Computed values

## gas-phase dissociative electron attachment e⁻ + BMe2(NCO) → BMe(NCO)⁻ + CH3
ωB97M-V//ωB97X-D3(BJ) results
remark: not checked against measurements
E_th (thermochemical, 0 K): 3.83 eV

## e + SiHFClI → H + SiFClI+ + 2e (dissociative ionization, gas phase)
PBE0-D3(BJ)//ωB97X-D3(BJ) results
remark: not checked against measurements
E_th (thermochemical, 0 K): 11.56 eV

## the gas-phase ion-pair formation e⁻ + GeH3Et → GeH3⁻ + C2H5⁺ + e⁻
r2SCAN-D4//ωB97X-D3(BJ) results
remark: not checked against measurements
E_th (thermochemical, 0 K): 9.59 eV

## the gas-phase dissociative electron attachment e⁻ + PBr3 → PBr2⁻ + Br
ωB97M-V//ωB97X-D3(BJ) results
remark: not checked against measurements
E_th (thermochemical, 0 K): 0.69 eV

## gas-phase dissociative ionization e⁻ + GeMe3(OiPr) → GeMe2(OiPr) + CH3⁺ + 2 e⁻
PBE0-D3(BJ)//ωB97X-D3(BJ) results
remark: not checked against measurements
E_th (thermochemical, 0 K): 13.29 eV

## gas-phase ion-pair formation e⁻ + ZnMe(CH2Ph) → ZnMe⁻ + CH2Ph⁺ + e⁻
B2GP-PLYP-D3(BJ)//ωB97X-D3(BJ) results
remark: not checked against measurements
E_th (thermochemical, 0 K): 8.97 eV

## the gas-phase ion-pair formation e⁻ + WCl5(SMe2) → WCl5⁻ + Me2S⁺ + e⁻
B2GP-PLYP-D3(BJ)//ωB97X-D3(BJ) results
remark: not checked against measurements
E_th (thermochemical, 0 K): 6.38 eV

## electron-induced dipolar dissociation of gaseous NiOF into F⁻ and NiO⁺
ωB97M-V//ωB97X-D3(BJ) results
remark: not checked against measurements
E_th (thermochemical, 0 K): 10.25 eV

## gas-phase dissociative electron attachment e⁻ + WF5(NHMe) → WF4(NHMe)⁻ + F
PBE0-D3(BJ)//ωB97X-D3(BJ) results
remark: not checked against measurements
E_th (thermochemical, 0 K): 3.01 eV

## gas-phase DEA reaction CF₂Cl₂ + e⁻ → CFCl₂⁻ + F
CCSD(T)//ωB97X-D3(BJ) results
remark: not checked against measurements
E_th (thermochemical, 0 K): 2.82 eV

## the gas-phase dissociative electron attachment e⁻ + POF3 → POF2 + F⁻
r2SCAN-D4//ωB97X-D3(BJ) results
remark: not checked against measurements
E_th (thermochemical, 0 K): 2.59 eV

## gas-phase negative ion formation via e⁻ + Zr(O)H₂ → Zr(O)H + H⁻
B2GP-PLYP-D3(BJ)//ωB97X-D3(BJ) results
remark: not checked against measurements
E_th (thermochemical, 0 K): 2.37 eV

## the gas-phase dissociative electron attachment e⁻ + VO(OMe) → VO + OCH3⁻
r2SCAN-D4//ωB97X-D3(BJ) results
remark: not checked against measurements
E_th (thermochemical, 0 K): 2.28 eV

## gas-phase ion-pair formation e⁻ + HfCl3(StBu) → HfCl3⁻ + StBu⁺ (rearranged) + e⁻
PBE0-D3(BJ)//ωB97X-D3(BJ) results
remark: not checked against measurements
E_th (thermochemical, 0 K): 9.02 eV

## Rh(OH) + O⁺ + 2e⁻ channel in the electron ionization of gas-phase RhO(OH)
B2GP-PLYP-D3(BJ)//ωB97X-D3(BJ) results
remark: not checked against measurements
E_th (thermochemical, 0 K): 18.01 eV

## the gas-phase dissociative electron attachment e⁻ + TeCl(NH2) → TeCl + NH2⁻
ωB97M-V//ωB97X-D3(BJ) results
remark: not checked against measurements
E_th (thermochemical, 0 K): 1.66 eV

## NHBr + H⁺ + 2e⁻ channel in the electron ionization of gas-phase NH₂Br
PBE0-D3(BJ)//ωB97X-D3(BJ) results
remark: not checked against measurements
E_th (thermochemical, 0 K): 17.44 eV

## the gas-phase dissociative ionization e⁻ + Nb(NEt2)3 → Nb(NEt2)2⁺ (rearranged) + NEt2 + 2 e⁻
r2SCAN-D4//ωB97X-D3(BJ) results
remark: not checked against measurements
E_th (thermochemical, 0 K): 8.42 eV

## gas-phase dissociative electron attachment e⁻ + SiMe2(OtBu) → SiMe(OtBu)⁻ + CH3
B2GP-PLYP-D3(BJ)//ωB97X-D3(BJ) results
remark: not checked against measurements
E_th (thermochemical, 0 K): 2.17 eV

## the gas-phase dissociative electron attachment e⁻ + SnCl3(NC4H8) → SnCl3⁻ + NC4H8, ligand: pyrrolidino
PBE0-D3(BJ)//ωB97X-D3(BJ) results
remark: not checked against measurements
E_th (thermochemical, 0 K): -1.69 eV

## gas-phase dissociative ionization e⁻ + SnH3(OiPr) → SnH2(OiPr) + H⁺ + 2 e⁻
r2SCAN-D4//ωB97X-D3(BJ) results
remark: not checked against measurements
E_th (thermochemical, 0 K): 16.57 eV

## gas-phase negative ion formation via e⁻ + SnClI₂ → SnI₂ + Cl⁻
r2SCAN-D4//ωB97X-D3(BJ) results
remark: not checked against measurements
E_th (thermochemical, 0 K): -1.30 eV

## gas-phase dissociative electron attachment e⁻ + InMe(OSiMe3) → InMe⁻ + OSiMe3
r2SCAN-D4//ωB97X-D3(BJ) results
remark: not checked against measurements
E_th (thermochemical, 0 K): 2.42 eV

## e + ZrH₃ → H + ZrH₂+ + 2e (dissociative ionization, gas phase)
PBE0-D3(BJ)//ωB97X-D3(BJ) results
remark: not checked against measurements
E_th (thermochemical, 0 K): 9.98 eV